GGA-PBEsol gives ordered Sc0.5Al0.5N (space group P3m1) a formation energy of -1.6 eV per atom.